Formula & Space group & Case & Functional & Remark & Result \\
\hline
tetragonal AlBN$_2$ & P-4m2 & point defect Pb$_\text{Al}$, 1 in 8 & PBEsol & - & substitution energy 8.46 eV \\
orthorhombic FeCoPd$_2$ & Pmmm & - & PET-OMat-S (machine-learned potential) & without LO-TO splitting & highest zone-center phonon 227 cm-1 \\